Q: What does PBEsol ΔSCF on r2SCAN+rVV10 geometries give for a surface C atom (bonded to 3 H, and to C of the adsorbate; 0.3 Å below the adsorbate-free surface's top heavy atom) beside reacted benzaldehyde (turned into C8H9O (with CH3 from the slab, on Si)) on α-cristobalite SiO2(101) with 2.4 OSiMe3 and 2.4 OH per nm² (coverage 0.61 per nm²) (remark: its lab check passed, but had no case like this; one of several forms of this termination; other products may be lower)?
A: The binding energy E_b of the carbon 1s level with respect to the vacuum level of the surface without adsorbates (calibrated to one measured line) is 289.41 eV.